First-principles data

When an In atom (with a share of the trapped electrons; neighbours O at 2.11 and 2.26 Å; nearest metal Ga at 2.91 Å; 2.31 Å from the defect) at an O vacancy holding one H (charge -1; as H on metal; the missing O was bonded to 1 In, 1 Ga and 2 Zn; nearest metals Zn at 1.9 Å, Ga at 1.9 Å, In at 2.3 Å, Zn at 2.4 Å and Ga at 3.5 Å) in low-density amorphous structure of InGaZnO4 at 5.53 grams per cubic centimetre is calculated with r²SCAN (remark: not checked against measurements; a learned potential made the glass; it may ionize in a larger cell; metals trap two of the electrons, and in HSE06 such forms are almost never as stable as charge +1; without the cell's charged background, about 0.2 eV higher per unit of positive charge; with the core hole its sign may differ), the initial-state In 1s core-level shift (CLS) from the mean In binding energy in the defect-free film is 0.14 eV and the initial-state In 1s core-level binding energy shift relative to the same atom in the defect-free structure is 0.23 eV.